DFT results

[r2SCAN meta-GGA] Cs2LiY(BH4)6 (space group Fm-3): electron Fröhlich coupling constant = 6.98, hole polaron coupling constant (Froehlich alpha) = 7.68, averaged LO-phonon energy E_LO = 34 meV